First-principles data

Formula & Space group & System & Theory & V/N [Å³/atom] \\
\hline
trigonal ordered TaW0.5Mo0.5N2 & P3m1 & at 2 gigapascals & LDA & 10.0 \\